Computed values

When C15H17NO4 (space group P-1) is calculated with r²SCAN + SOC, the spin-splitting energy ΔE (VB) is 0.00 meV, the linear spin-splitting coefficient for holes is 0.00 eV Å, the spin splitting Δ_CB is 0.00 meV and the spin-splitting coefficient α_CB is 0.00 eV Å.
When NbTe2 (space group P6_3/mmc) is calculated with r²SCAN+rVV10, the average volume of niobium atoms by Bader partitioning is 16.0 Å3 and the average volume of tellurium atoms by Bader partitioning is 33.8 Å3.
When rhombohedral EuOF is calculated with DFT (r2SCAN), the in-plane (ab) hole effective mass is 7.6 m0.
We ran r²SCAN+U on Na4CuPoO6 (space group C2/c) and found that its ΔE_f is -1.46 eV/atom.
When BaLaSb2S6 (space group P2_1/c) is calculated with r²SCAN+rVV10, the electron density-of-states effective mass is 1.6 m0, the CB effective density of states at 300 K is 5.3e+19 per cm³, the ΔE to next CB is 0.00 eV, the hole effective mass is 2.0 m0, the hole density-of-states effective mass is 2.4 m0 and the effective density of states at the valence band edge at 300 K is 9.5e+19 per cm³.
We ran DFT (r2SCAN) on KLi2RhF6 (space group C2/c) and found that its hull distance is 60 meV per atom, its E_coh is 4.08 eV/atom and its mass density is 3.49 g/cm^3.
We ran r²SCAN+U on Sr2YCu2AlO7 (space group Ima2) and found that its magnitude of the Al quadrupole coupling constant is 10.7 MHz and its highest ν_NQR(Al) is 3.19 MHz.
When NaLiCu2F8 (space group I422) is calculated with r²SCAN shifted to the HSE06 gap, the long-wavelength limit of the optical refractive index n_∞ is 1.66, the high-frequency dielectric constant is 2.75, the refractive index at a wavelength of 589 nm is 1.70, the long-wavelength refractive-index anisotropy is 0.148, the Δn(589 nm) is 0.166 and the Abbe value is 20.